Mn$_6$Fe$_7$ (space group #166)
functional: DFT (r2SCAN)
volume: 12.8 Å³ per atom

K2CaMgP2 (space group Ibam)
functional: r2SCAN+rVV10
quadrupole coupling size (Ca): 2.81 MHz
highest NQR line (Ca): 0.591 MHz
field gradient Vzz (Mg): 0.68 ×10²¹ V/m²
field gradient's asymmetry (Mg): 0.17
quadrupole coupling size (Mg): 3.29 MHz
highest NQR line (Mg): 0.981 MHz

TiRhIrPt (space group Pmmm)
functional: DFT (r2SCAN)
nearest neighbours (Rh–Pt): 2.71 Å
nearest neighbours (Ti–Ir): 2.71 Å

C$_{10}$H$_4$F$_4$O$_2$ (space group #2)
functional: hybrid DFT (HSE06)
calculated band gap: 5.11 eV

CoBiAs (space group #14)
functional: DFT (r2SCAN)
elastic constant (C44): 67.1 GPa
elastic constant (C55): 59.2 GPa
elastic constant (C66): 87.6 GPa
elastic constant (C15): 10.8 GPa
elastic constant (C25): -16.4 GPa
elastic constant (C35): -25.9 GPa

Tl$_2$Y$_2$Te$_3$S (space group #156)
functional: r2SCAN+rVV10
distance to the next valence band: 0.43 eV

C$_{38}$H$_{32}$As$_2$ (space group #5)
functional: hybrid DFT (HSE06)
calculated band gap: 4.42 eV

BaRhAl4 (space group Pmma)
functional: DFT (r2SCAN)
plasma frequency: 3.43 eV
rms Fermi velocity: 5.54 ×10⁵ m/s
resistivity times mean free path: 24.4 ×10⁻¹⁶ Ω m²
lowest plasma frequency: 2.93 eV
highest plasma frequency: 4.05 eV
resistivity times mean free path along best axis: 18.8 ×10⁻¹⁶ Ω m²

Rb$_4$OBr$_2$ (space group #139)
functional: r2SCAN+rVV10
field gradient Vzz (O): 1.28 ×10²¹ V/m²
field gradient's asymmetry (O): 0.00
quadrupole coupling size (O): 0.793 MHz
highest NQR line (O): 0.238 MHz
field gradient Vzz (Br): -2.49 ×10²¹ V/m²
field gradient's asymmetry (Br): 0.00

LiLaBiH (space group #129)
functional: DFT (r2SCAN)
formation energy: -0.92 eV per atom

PtCrRhO$_6$ (space group #163)
functional: DFT (r2SCAN)
magnetisation: 0.13 T
spin polarisation at Fermi level: 100 %

Ti4GaC2Se (space group P-6m2)
functional: DFT (r2SCAN)
mean interband ε2 from 800 to 2500 nm: 35